1. reduced-density amorphous InGaZnO4 (ρ = 5.24 g cm⁻³), Zn atom (bonded to 5 O at 2.00 to 2.27 Å) (the lower in coupling of 2 such), quenched structure 6, no defects: LAK on r2SCAN geometries (remark: such values missed their lab check; a learned potential made the glass) QCC C_Q for Zn-67 -10.9 MHz